Calculated properties

NbRuN2 (Pmc21) by MS1 (remark: doubtful: it includes the strain energy of another functional's geometry) -> E_f -0.2 eV atom⁻¹
Zn2HfTiO6 (R3, #146) by N12 -> volume 11 Å³ per atom
Hf2PtS4Se2 (C2/m, #12) by DFT-r2SCAN -> harmonic mean of the directional hole effective masses 0.519 m_e
LaTi3 (P-6m2, #187) by SevenNet-l3i5 (machine-learned potential) -> elastic stiffness coefficient c44 8.11 GPa, Hill-averaged Poisson ratio 0.456